First-principles data

Within r2SCAN, TaMo (space group No. 221) is found to have an absorption of a small sphere in water (400 to 700 nm) of 13 μm²/μm³ and an absorption of a small sphere in water (700 to 1350 nm) of 4.2 μm²/μm³.
Within r2SCAN, scheelite-type KOsO4 is found to have a formation energy of -1.40 eV per atom.
Within r2SCAN, Ti2Nb6Mo (space group No. 2) is found to have a field gradient Vzz (Ti) of 1.04 ×10²¹ V/m², a field gradient's asymmetry (Ti) of 0.48, a quadrupole coupling size (Ti) of 6.21 MHz, a highest NQR line (Ti) of 1.30 MHz, a field gradient Vzz (Mo) of 3.17 ×10²¹ V/m² and a field gradient's asymmetry (Mo) of 0.45.
Within r2SCAN, ScCoAl3 (space group No. 62) is found to have a states at the Fermi level per eV per atom of its element (Sc 3d) of 0.58, a states at the Fermi level per eV per atom of its element (Co 3d) of 0.65 and a states at the Fermi level per eV per atom of its element (Al 3p) of 0.23.